NbPd15Zn4 [P4/mmm]
functional: r2SCAN meta-GGA
principal EFG component V_zz at the Nb site: -0.29 ×10²¹ V/m²
quadrupole asymmetry parameter for niobium: 0.00
abs(C_Q) for Nb: 2.23 MHz
highest NQR transition frequency for Nb: 0.372 MHz

monoclinic AgCu₂F₆ [#12]
functional: r2SCAN+U
principal EFG component V_zz at the Ag site: -17.8 ×10²¹ V/m²
quadrupole asymmetry parameter for silver: 0.01
principal EFG component V_zz at the Cu site: -22.2 ×10²¹ V/m²
quadrupole asymmetry parameter for copper: 0.06
abs(C_Q) for Cu: 118 MHz
highest NQR transition frequency for Cu: 59.2 MHz